We ran r2SCAN with spin-orbit coupling on NaCu3Se2 (space group C2/m) (temperature: 300, doping: 18) and found that its m_c* (electrons, n = 10¹⁸ cm⁻³, T = 300 K) is 0.19 m_0, its doping-optimized n-type power factor at room temperature for a 10 fs scattering time is 1.7 μW/(cm K²), its peak thermoelectric power factor (PF) for electrons along the most favorable axis at room temperature with a constant relaxation time of 10 fs is 2.8 μW/(cm K²), its p-type conductivity effective mass (10¹⁸ cm⁻³, 300 K) is 0.67 m_0, its maximum p-type power factor at room temperature (τ = 10 fs) is 13.4 μW/(cm K²) and its best-axis power factor S²σ at optimal hole doping at room temperature for a relaxation time of 10 fs is 31.7 μW/(cm K²).